Simulation summary

Compound  Case  Method  sum of the sphere-projected local magnetic moments on the SiH at 8.36 fs [μB]  sum of the sphere-projected local magnetic moments on the SiH at 17.41 fs [μB]  sum of the sphere-projected local magnetic moments on the SiH at 29.84 fs [μB]  sum of the sphere-projected local magnetic moments on the SiH at 43.39 fs [μB]  sum of the sphere-projected local magnetic moments on the SiH at 59.97 fs [μB]  sum of the sphere-projected local magnetic moments on the SiH at 78.38 fs [μB]
H-saturated 4H-SiC(0001) in which each topmost Si carries one H  recoil ejection of SiH from the surface, kick 50° from the outward normal at a random open azimuth to the group SiH as a whole, which has 3 Si-C bonds to the surface and whose Si lies 1.49 Å below the highest atom, 0.98 nm² cell at 0 K, one trajectory after a recoil of 14.91 eV  r2SCAN molecular dynamics  0.00  0.00  0.20  0.07  0.00  0.00